DFT results

HISS gives the Al<sub>2</sub>SiTe (110) surface (I-42d, tetragonal) (film thickness 6.3 Å) a calculated E<sub>g</sub>^dir of 0.645 eV.